Computed values

## La4CoCu3 (Pmm2)
DFT-r2SCAN results
principal component of the electric field gradient at the cobalt site: 5.58 ×10²¹ V/m²
Co quadrupolar asymmetry parameter η_Q: 0.30
abs(C_Q) for Co: 56.6 MHz
position of the highest-frequency peak in the cobalt NQR spectrum: 12.0 MHz

## Mn2RhS6 (C2/m, No. 12)
r²SCAN+rVV10 results
principal component of the electric field gradient at the manganese site: 0.42 ×10²¹ V/m²
Mn quadrupolar asymmetry parameter η_Q: 0.89
abs(C_Q) for Mn: 3.31 MHz
position of the highest-frequency peak in the manganese NQR spectrum: 0.892 MHz
principal component of the electric field gradient at the rhodium site: 2.89 ×10²¹ V/m²
Rh quadrupolar asymmetry parameter η_Q: 0.43

## In3ZrCl7 (Cm)
r²SCAN+rVV10 results
principal component of the electric field gradient at the zirconium site: -1.35 ×10²¹ V/m²
Zr quadrupolar asymmetry parameter η_Q: 0.82
abs(C_Q) for Zr: 5.76 MHz
position of the highest-frequency peak in the zirconium NQR spectrum: 1.57 MHz

## Sn3TeS8 (R-3m, No. 166)
r²SCAN+rVV10 results
principal component of the electric field gradient at the tin site: 1.33 ×10²¹ V/m²
Sn quadrupolar asymmetry parameter η_Q: 0.42
principal component of the electric field gradient at the tellurium site: 0.91 ×10²¹ V/m²
Te quadrupolar asymmetry parameter η_Q: 0.00

## C16H40Br6Mg4O5 (I-4, No. 82)
r²SCAN+rVV10 results
principal component of the electric field gradient at the magnesium site: -3.52 ×10²¹ V/m²
Mg quadrupolar asymmetry parameter η_Q: 0.03
abs(C_Q) for Mg: 16.9 MHz
position of the highest-frequency peak in the magnesium NQR spectrum: 5.08 MHz

## Y5RuPt2 (Pbam)
DFT-r2SCAN results
principal component of the electric field gradient at the ruthenium site: -12.4 ×10²¹ V/m²
Ru quadrupolar asymmetry parameter η_Q: 0.14
abs(C_Q) for Ru: 138 MHz
position of the highest-frequency peak in the ruthenium NQR spectrum: 41.3 MHz

## BaSr6 (P-1, No. 2)
DFT-r2SCAN results
principal component of the electric field gradient at the barium site: 2.69 ×10²¹ V/m²
Ba quadrupolar asymmetry parameter η_Q: 0.47
abs(C_Q) for Ba: 15.4 MHz
position of the highest-frequency peak in the barium NQR spectrum: 7.95 MHz

## Ba2FeNi2N2 (Cmce, No. 64)
DFT-r2SCAN results
principal component of the electric field gradient at the barium site: -11.0 ×10²¹ V/m²
Ba quadrupolar asymmetry parameter η_Q: 0.95
abs(C_Q) for Ba: 62.9 MHz
position of the highest-frequency peak in the barium NQR spectrum: 35.9 MHz
principal component of the electric field gradient at the iron site: -11.3 ×10²¹ V/m²
Fe quadrupolar asymmetry parameter η_Q: 0.30